Task: estimate the r2SCAN result for ordered LaSi0.25Ge0.75 [Cm].
Answer: mean La-site bond distance (CN = 15) 3.617 Å